Calculated properties

Formula, Space group, Case, Method, Remark, Result, lab value
CaMgLa2, P4/mmm, "strontium replacing calcium (Sr_Ca), 1 in 8", DFT-LDA, doubtful: it includes the strain energy of another functional's geometry, substitution energy 0.25 eV, -
Mg2AsSb3, Cmc21, -, r2SCAN meta-GGA, -, V/N 32.5 A^3/atom, -
SrCu3O4, Cmmm, -, PBE0-1/3, doubtful, calculated largest Eg near the Fermi energy 4.801 eV; calculated energy gap between occupied and unoccupied states 4.801 eV; largest local spin magnetic moment μ_spin 0.700 Bohr magnetons, -
Ag2CuSbTe4, I-42m, -, HISS, -, N(E) within ~0.2 eV of EF 0.095 states/eV per atom, -
MgGeP2, Fdd2, -, HSE06 hybrid DFT, -, calculated VBM–CBM gap 2.13 eV, "MgGeP2 (sphalerite, F-43m): band gap 2.0 eV"
CsAgBr2Cl, I4/mmm, "selenium replacing chlorine (Se_Cl), 1 in 6", TM, "doubtful: the moment doesn't fit the electron count, so bands are partly filled on this k-mesh", net spin magnetization integrated over the cell 0.858 Bohr magnetons; largest local spin magnetic moment μ_spin 0.291 Bohr magnetons, -
Fe5Rh, C2/m, "(1 0 0) facet, 17.2 Å film", GGA-PBEsol, -, E_surf 2.84 J m⁻², -
cation-ordered rock-salt Li3NbO4, -, "aluminum replacing niobium (Al_Nb), 1 in 4", r²SCANh, -, calculated largest Eg near the Fermi energy 3.311 eV; calculated energy gap between occupied and unoccupied states 1.665 eV; net spin magnetization integrated over the cell 2 Bohr magnetons; largest local spin magnetic moment μ_spin 0.584 Bohr magnetons, -
CdZn5S3Se3, R3, -, ωB97X, -, calculated largest Eg near the Fermi energy 7.034 eV; calculated energy gap between occupied and unoccupied states 7.034 eV, -
LaPdMnGe2, I-4m2, "(1 0 0) facet, 4.2 Å film", HISS, doubtful, vacuum work function 3.74 eV, -
Cd2ZnO3, Imm2, -, DFT-LDA, -, bulk modulus B0 133 GPa, -
Ti2VSn, P4/mmm, -, GGA-PBEsol, -, frequency of the lowest Γ-point optical mode (negative values denote imaginary frequencies) 161.6 cm-1, -